{"compound": "CNAS (Ca₃Al₃Si₂NbO₁₄)", "method": "MACE-MPA-0 (machine-learned potential)", "second-order elastic constant C44 [GPa]": 39.65, "Poisson's ratio (Hill)": 0.319, "longitudinal sound velocity vl (polycrystalline) [km s⁻¹]": 6.847, "polycrystalline transverse sound velocity [km s⁻¹]": 3.533, "Debye temperature ΘD from the average sound velocity [K]": 509.4}
{"compound": "IrAg₇", "space_group": "No. 225", "system": "at 9 GPa", "method": "DFT (PBEsol)", "cell volume per atom [Å³ per atom]": 15.3}
{"compound": "In₂O₃", "space_group": "No. 36", "system": "+3% biaxial strain in the (001) plane, other dimensions held", "lab value": "unstrained In2O3 (cubic, Ia-3): band gap 2.8 eV (direct)", "method": "evGW0@r²SCAN", "calculated electronic band gap [eV]": 2.60}
{"compound": "BeMgGe2P4", "space_group": "I-4", "method": "PET-OMAD-S (machine-learned potential)", "lowest zone-centre optic mode frequency (negative when imaginary) [cm^-1]": 109.8}